DFT results

Calculations on AlIr4Mg3 (P4/mmm, No. 123) with DFT-r2SCAN yield an Ir-5d N(EF) per eV per Ir atom of 0.63 and an Al-3p N(EF) per eV per Al atom of 0.19. With r²SCAN+rVV10, we obtain for PbInSr2P (P21/m, No. 11) a Sr-4d N(EF) per eV per Sr atom of 0.037, an In-5s N(EF) per eV per In atom of 0.005, an In-5p N(EF) per eV per In atom of 0.051, a Pb-6s N(EF) per eV per Pb atom of 0.00, a Pb-6p N(EF) per eV per Pb atom of 0.017 and a P-3p N(EF) per eV per P atom of 0.009. With DFT-r2SCAN, we obtain for In2Ti5Mg (Amm2, No. 38) a Ti-3d N(EF) per eV per Ti atom of 0.62, an In-5s N(EF) per eV per In atom of 0.007 and an In-5p N(EF) per eV per In atom of 0.17. Calculations on ω-niobium with DFT-r2SCAN yield a Nb-4d N(EF) per eV per Nb atom of 0.79. Calculations on Al3AuTi2 (P63/mmc, No. 194) with DFT-r2SCAN yield a Ti-3d N(EF) per eV per Ti atom of 1.36, an Au-5d N(EF) per eV per Au atom of 0.090 and an Al-3p N(EF) per eV per Al atom of 0.15. Calculations on IrCa4O6 (R-3c, No. 167) with DFT-r2SCAN yield a Ca-3d N(EF) per eV per Ca atom of 0.009, an Ir-5d N(EF) per eV per Ir atom of 0.46 and an O-2p N(EF) per eV per O atom of 0.050. With DFT-r2SCAN, we obtain for Zn5Rh6Ti (Cmmm, No. 65) a Ti-3d N(EF) per eV per Ti atom of 0.27, a Rh-4d N(EF) per eV per Rh atom of 0.47 and a Zn-3d N(EF) per eV per Zn atom of 0.015. Calculations on Co6Ge5 (C2/m, No. 12) with DFT-r2SCAN yield a Co-3d N(EF) per eV per Co atom of 0.62, a Ge-4s N(EF) per eV per Ge atom of 0.020 and a Ge-4p N(EF) per eV per Ge atom of 0.16. With DFT-r2SCAN, we obtain for Ca4AuGa (C2/c) a Ca-3d N(EF) per eV per Ca atom of 0.54, an Au-5d N(EF) per eV per Au atom of 0.034, a Ga-4s N(EF) per eV per Ga atom of 0.035 and a Ga-4p N(EF) per eV per Ga atom of 0.98. With DFT-r2SCAN, we obtain for GaAg3Mg2 (P2/m, No. 10) an Ag-4d N(EF) per eV per Ag atom of 0.038, a Ga-4s N(EF) per eV per Ga atom of 0.14 and a Ga-4p N(EF) per eV per Ga atom of 0.44. Calculations on InZn3Ag4La2 (P-4m2, No. 115) with DFT-r2SCAN yield a La-5d N(EF) per eV per La atom of 1.43, a La-4f N(EF) per eV per La atom of 0.14, an Ag-4d N(EF) per eV per Ag atom of 0.056, a Zn-3d N(EF) per eV per Zn atom of 0.010, an In-5s N(EF) per eV per In atom of 0.045 and an In-5p N(EF) per eV per In atom of 0.94. Calculations on Cu3Au6Ga2 (P-1) with DFT-r2SCAN yield a Cu-3d N(EF) per eV per Cu atom of 0.091, an Au-5d N(EF) per eV per Au atom of 0.083, a Ga-4s N(EF) per eV per Ga atom of 0.12 and a Ga-4p N(EF) per eV per Ga atom of 0.38.